First-principles data

* LiZn3Sc8Ni4 (space group I4/mmm, No. 139): DFT-r2SCAN ΔE_f -0.39 eV per atom
* ScZr2Al3 (space group Imma, No. 74): DFT-HSE06 (remark: doubtful: it includes the strain energy of another functional's geometry) ΔE_f -0.49 eV per atom
* Cs2GeCl4Br2 (space group I4/mmm): DFT (LDA) (remark: doubtful: it includes the strain energy of another functional's geometry) ΔE_f -1.55 eV per atom
* CaInGe (space group P63/mmc, No. 194): DFT-HSE06 ΔE_f -0.44 eV per atom
* GaSi2P (space group I-42d, No. 122): PET-OMat-S+D3(BJ) (machine-learned potential) ΔE_f -0.03 eV per atom
* Be4Sn4P6BiSb (space group P1): DFT-HSE06 ΔE_f -0.16 eV per atom
* Sr2MgH6 (space group P-3m1, No. 164): PET-OMAD-S+D3(BJ) (machine-learned potential) ΔE_f -0.56 eV per atom
* MgY2F8 (space group C2/m): DFT-r2SCAN ΔE_f -4.27 eV per atom
* TaNiGa (space group P-62m, No. 189): DFT-r2SCAN ΔE_f -0.36 eV per atom
* AlRh7Ni6Ag2 (space group I-42m): DFT-PBEsol ΔE_f 0.00 eV per atom
* NbAu (space group P4/mmm, No. 123): DFT-HSE06 (remark: doubtful: it includes the strain energy of another functional's geometry) ΔE_f -0.10 eV per atom
* Ti8AgPdZn2 (space group I4/mmm, No. 139): DFT-r2SCAN ΔE_f -0.22 eV per atom
* KNaPdS2 (space group Cmc21, No. 36): DFT-HSE06 (remark: doubtful: it includes the strain energy of another functional's geometry) ΔE_f -1.01 eV per atom
* SrY4In5 (space group P4/mmm, No. 123): r2SCAN+SOC (remark: doubtful: it includes the strain energy of another functional's geometry) ΔE_f -0.61 eV per atom
* Sn3Ge3Si (space group Cm, No. 8): PET-MAD-S 1.6 (machine-learned potential) ΔE_f 0.07 eV per atom
* Ti4MoWP4 (space group P4/m, No. 83): BLYP ΔE_f -0.74 eV per atom
* MoBr4 (space group C2/m, No. 12): MS2 (remark: doubtful: it includes the strain energy of another functional's geometry) ΔE_f -0.60 eV per atom [experiment: MoBr4 (phase not stated): formation enthalpy -321 kJ/mol]
* Sn5SSe4 (space group C2/m, No. 12): DFT (LDA) (remark: doubtful: it includes the strain energy of another functional's geometry) ΔE_f -0.45 eV per atom
* GaAl2BN4 (space group I-4, No. 82): DFT-r2SCAN ΔE_f -1.12 eV per atom
* Ta2NbSiC4 (space group P3m1): DFT-r2SCAN ΔE_f -0.08 eV per atom
* Rb3TaSe3Te (space group Cmc21, No. 36): PET-OMAD-S+D3(BJ) (machine-learned potential) ΔE_f -0.96 eV per atom
* AgBiSTe (space group P4/nmm, No. 129): PET-MAD-S 1.6 (machine-learned potential) ΔE_f -0.21 eV per atom
* SrIn2I4 (space group C2/m, No. 12): DFT-PBEsol ΔE_f -1.12 eV per atom
* Hf3VS4Se4 (space group Pm): rVV10 ΔE_f -1.29 eV per atom
* Ta3Ag (space group Pm-3n, No. 223): PET-OMAD-S (machine-learned potential) ΔE_f 0.23 eV per atom
* Sr3CaAu2P2 (space group Cm, No. 8): DFT-PBEsol (remark: doubtful: it relaxed to a cell whose proportions differ from the given one's by over 8%) ΔE_f -0.81 eV per atom
* Ga2PSb (space group Cm, No. 8): DFT-PBEsol ΔE_f -0.22 eV per atom
* ScAu2Zn2Ga (space group P-3m1): DFT-r2SCAN ΔE_f -0.44 eV per atom
* TaVB3 (space group Cmcm, No. 63): DFT-PBEsol ΔE_f -0.82 eV per atom
* YCuSe2 (space group P2/m, No. 10): PET-OMat-S (machine-learned potential) ΔE_f -1.23 eV per atom
* Cr2GaN (space group R3m): PET-OMat-S (machine-learned potential) ΔE_f -0.33 eV per atom
* Y3PS2 (space group P-3m1, No. 164): DFT-PBEsol ΔE_f -2.05 eV per atom